pristine NiAl (110) facet, surface Al atom (bonded to 6 Ni and 4 Al, and to N and Si of the adsorbate; level with the adsorbate-free surface's top heavy atom) beside reacted trisilylamine (split into H7NSi3 (on Al and Ni) and 2 × H (on Ni)), coverage 1.08 per nm² by PBEsol ΔSCF on r2SCAN+rVV10 geometries (remark: its lab check passed, but had no case like this; its calibration, in a metal, may not carry over; other products may be lower) → Al 2p3/2 binding energy (referenced to the Fermi level, calibrated to one measured line) 73.03 eV
bare α-Al2O3(0001), surface Al atom (bonded to 3 O, and to O of the adsorbate; 0.3 Å above the adsorbate-free surface's top heavy atom) beside intact adsorbed Si(OEt)4, coverage 0.73 per nm² by HSE06 ΔSCF on r2SCAN+rVV10 geometries (remark: its lab check passed, but had no case like this; its calibration, in a metal, may not carry over) → Al 2p3/2 XPS binding energy referred to the vacuum level of the surface before adsorption and calibrated to a single measured peak 78.51 eV
pristine RuAl (110) facet, surface Al atom (bonded to 6 Ru and Al, and to O of the adsorbate; 0.1 Å above the adsorbate-free surface's top heavy atom; one of 2 alike) beside reacted O2 (split into 2 × O (on Al and Ru)), coverage 1.00 per nm² by RPBE ΔSCF on r2SCAN+rVV10 geometries (remark: its lab check passed, but had no case like this; its calibration, in a metal, may not carry over; other products may be lower) → Al 2p3/2 binding energy (referenced to the Fermi level, calibrated to one measured line) 72.19 eV
AlN(10-10), with one NH2 on each top Al and one H on each top N, Al atom (in C4H10AlO; bonded to O and C, and to 2 N of the surface) of the adsorbed product of the step N-H* + AlMe2(OiPr) → N-AlMe(OiPr)* + CH4, coverage 1.08 per nm² by HSE06 ΔSCF on r2SCAN+rVV10 geometries (remark: its lab check passed, but had no case like this; its calibration, in a metal, may not carry over; the product may have lower forms) → Al 2p3/2 XPS binding energy referred to the vacuum level of the surface before adsorption and calibrated to a single measured peak 77.53 eV